Computed values

Formula	Symmetry	Case	Functional	Result
CuAlxRh1−xO2 (x = 0.733)	R-3m	substitutionally disordered alloy	HSE	calculated band gap including spin-orbit coupling 3.13 eV
Rh3LaSi2 (010)	Imma	LaRh-terminated, with Si beneath and, on the other side, Si-terminated, with 2 Rh beneath	r²SCAN	averaged surface energy E_surf 1.90 J m⁻²; mean direction-averaged surface stress (tensile positive) 1.4 N/m